First-principles data

compound  space group  functional  result
rubidium silver thorium chloride (RbAg$_2$ThCl$_8$)  No. 2  r²SCAN+rVV10  hull distance 105 meV atom⁻¹; cohesive energy E$_c$ 3.66 eV atom⁻¹; calculated density 3.95 g cm⁻³; ΔH$_f$ (incl. SOC) -1.656 eV atom⁻¹
Ni2GaO4  Fd-3m  r²SCAN+U  normalized volume derivative of the magnetic moment, (V/M)(dM/dV) 0.58; bulk modulus B 203 GPa